Calculations on a surface Ir atom (bonded to 9 Ir, and to I and Hf of the adsorbate; 1.2 Å below the adsorbate-free surface's top heavy atom) beside reacted HfI4 (split into HfI3 (on Ir and O) and I (on Ir)) on (111) surface of iridium with 25% of its fcc hollows occupied by oxygen in a 2×2 superstructure (coverage 0.98 × 10¹⁴ cm⁻²) with r2SCAN on r2SCAN+rVV10 geometries (remark: other products may be lower) yield a Bader charge of Ir (ground state) of -0.06 e and a Bader charge of Ir (with the core hole, counting its charge) of -0.21 e.
With DFT (PBEsol), we obtain for wurtzite-type Al$_{0.67}$Sc$_{0.33}$N with boron substituted on 12.5% of the cation sites (zero stress, one Al$_{26}$Sc$_{16}$B$_{6}$N$_{48}$ special quasirandom structure (SQS)) (remark: not checked against measurements) a lattice constant a of 3.245 Å and a lattice constant c of 4.863 Å.
With DFT (PBEsol), we obtain for the band of the N-H stretch of NH bonded to three Ti (12 modes per cell) on TiN(111), with a full layer of NH in the places of the next N (0.9 nm² surface cell) (remark: not checked against measurements; an idealized termination) an infrared intensity (per cell, field normal to the surface) of 12 km/mol.
Calculations on AlMe3 adsorbed on bare zinc-blende ZnS(110) (molecular adsorption, coverage 0.82 nm⁻²) with ωB97M-V//r2SCAN+rVV10 (remark: the same calculation in r2SCAN+rVV10 missed its lab check) yield an adsorption energy (against half a free Al2Me6 molecule) of -0.67 eV.
Calculations on an O atom (bonded to 1 Ga and 3 Zn; to 1 In, 1 Ga and 2 Zn without the defect; 2.19 Å from the defect) at an O vacancy holding one H (charge -1; as H on metal; the missing O was bonded to 1 In, 2 Ga and 1 Zn; nearest metals Ga at 1.8 Å, In at 2.5 Å, Ga at 2.5 Å, Zn at 2.7 Å and Zn at 2.9 Å) in reduced-density amorphous InGaZnO$_{4}$ (ρ = 5.53 g cm⁻³) with DFT (r2SCAN) (remark: such values missed their lab check; a learned potential made the glass; it may ionize in a larger cell; metals trap two of the electrons, and in HSE06 such forms are almost never as stable as charge +1; includes a lasting rearrangement of the glass) yield a quadrupole coupling C_Q of ¹⁷O of 3.45 MHz and a field-gradient asymmetry η of 0.64.
Calculations on the reaction MoCl5(g) + 5/2 CH3CH2OH(g) → Mo(s) + 5/2 CH3CHO(g) + 5 HCl(g) with rev-vdW-DF2 (remark: this method missed its lab check, putting depositions too far uphill) yield an electronic reaction energy of 2.87 eV, a reaction free energy with each gas at 1 bar (200 °C) of -0.41 eV, a reaction free energy with each gas at 1 bar (300 °C) of -0.95 eV and a reaction free energy with each gas at 1 bar (400 °C) of -1.50 eV.
Calculations on HCHO* → CH$_{2}$* + O* on the Si-terminated tetragonal WSi$_{2}$(112) surface with harmonic transition-state theory on rev-vdW-DF2 (remark: this method missed its lab check on barriers; the surface itself rearranges) yield a log10 of the forward rate constant in s⁻¹ (200 °C) of 5.1, a log10 of the forward rate constant in s⁻¹ (300 °C) of 6.5, a log10 of the forward rate constant in s⁻¹ (400 °C) of 7.5, a log10 of the backward rate constant in s⁻¹ (300 °C, per site at unit coverages) of -1.4 and a log10 of the reaction probability per collision from the gas (300 °C) of 0.0.
With transition-state theory on HSE06-D3(BJ)//r2SCAN+rVV10 with a ωB97M-V cluster correction, we obtain for the etch step (*Si)2(*SiCl)Si• + CH3Cl(g) → (*Si)2(*SiCl)SiCl + CH3(g) (the dangling bond taking Cl from CH3Cl) on Si(100)-(2×1):Cl with one Cl on each dimer atom (1.18 nm² supercell) (remark: r2SCAN+rVV10 missed its lab check on barriers; semilocal DFT tends to lower or remove radicals' barriers) a log10 of the rate of crossing the barrier in s⁻¹ (from the gas at 1 Torr, per free site, 25 °C) of -1.7, a log10 of the rate of crossing the barrier in s⁻¹ (from the gas at 1 Torr, per free site, 250 °C) of 0.3, a log10 of the rate of crossing the barrier in s⁻¹ (from the gas at 1 Torr, per free site, 600 °C) of 1.6, a log10 of the rate constant of crossing the barrier in s⁻¹ (from the adsorbed state, 25 °C) of 3.9, a log10 of the rate constant of crossing the barrier in s⁻¹ (from the adsorbed state, 250 °C) of 7.5 and a log10 of the rate constant of crossing the barrier in s⁻¹ (from the adsorbed state, 600 °C) of 9.5.
Calculations on Be-Sn co-doped wurtzite AlN with 12.5% Be and 12.5% Sn on the cation sites (zero pressure, one Al$_{36}$Be$_{6}$Sn$_{6}$N$_{48}$ SQS, single-domain state) with hybrid DFT (HSE06) (remark: not checked against measurements) yield an elastic constant C11 of 370 GPa, an elastic constant C12 of 131 GPa, an elastic constant C13 of 108 GPa, an elastic constant C33 of 343 GPa and an elastic constant C44 of 109 GPa.
With rev-vdW-DF2, we obtain for Al(CH3)Cp adsorbed on Al-terminated θ-CuAl2(001) (remark: this method missed its lab check; a bond is so stretched that an adsorbate may be little more than its pieces) a formation energy (against Al(s), CH4(g) and H2(g)) of 5.61 eV.
With ωB97M-V/C-PCM//B3LYP-D4, we obtain for the reaction of the H$_{2}$PO$_{4}$⁻ anion with WO$_{2}$(OH)–OWO$_{2}$OH (model compound for WO$_{3}$) that cleaves the W–O linkage in water (plus 3 explicit H2O, etchant conc. 1 M, route beginning with attachment of the incoming group to the metal) (remark: this method missed its lab check; in ωB97M-V/SMD it lies below a neighboring minimum, so is no barrier from that side; includes the metal's uptake of water; the metal may hold too few waters; forms with a further bridge, which can be much lower, were left out) a Gibbs energy of the first transition state relative to the separated reactants (W-O forms and H transfer, 25 °C) of -56.2 kJ/mol.
With ωB97X-D3(BJ), we obtain for the oxidative addition reaction Ir(CH$_{2}$CHCH$_{2}$)(CO)$_{3}$ + NH$_{3}$ → IrH(CH$_{2}$CHCH$_{2}$)(NH$_{2}$)(CO)$_{3}$ in the gas phase a N-H distance (broken bond, in the product) of 2.61 Å, a N-H Mayer bond order (broken bond, in the product) of 0.00, a Ir-N distance (new bond in the product) of 2.08 Å, a Ir-N Mayer bond order (new bond in the product) of 0.82, a Ir-H distance (new bond in the product) of 1.65 Å and a Ir-H Mayer bond order (new bond in the product) of 0.73.
Calculations on the gas-phase dissociative electron attachment e⁻ + Mo(iPrCp)H → MoH + iPrCp⁻ with PBE0-D3(BJ)//ωB97X-D3(BJ) (remark: not checked against measurements; a ground state's spin is unsure) yield a thermochemical threshold energy at 0 K of 1.29 eV.
Calculations on hexagonal wurtzite GaN ((0001) film, equibiaxial strain -1% (tensile positive)) with r2SCAN+rVV10 (remark: not checked against measurements) yield an electromechanical coupling kt² of 1.2 %.
Calculations on N occupying the oxygen site in amorphous 1:1:4 In-Ga-Zn oxide (O site originally coordinated by two Ga at 1.84 and 1.88 Å and two Zn at 2.02 and 2.25 Å) with hybrid DFT (HSE06) (remark: a learned potential made the glass; not checked against measurements, and a related check on crystals missed; one site in one model; includes a lasting rearrangement of the glass) yield a transition level above valence band (+1/-1) of 1.65 eV.
With transition-state theory on rev-vdW-DF2//r2SCAN+rVV10, we obtain for the reaction O-H* + MoCl5 → O-MoCl4* + HCl at a full inhibitor layer of dichlorodimethylsilane (bound by SiMe2Cl2 + H* → SiC2H6Cl* + HCl; 2.8 per nm²) on amorphous SiO$_{2}$ surface with an OH density of 4.1 nm⁻² (10 Pa gas pressure, 1.45 nm² cell) (remark: not checked against measurements; one patch of a glass that a learned potential made; the slab has a lower form; with estimated vibrations) a log10 of the net rate per site in s⁻¹, ignoring competing reactions (250 °C) of -10.7, a log10 of the net rate per site in s⁻¹, ignoring competing reactions (400 °C) of -8.8 and a log10 of the net rate per site in s⁻¹, ignoring competing reactions (550 °C) of -7.5.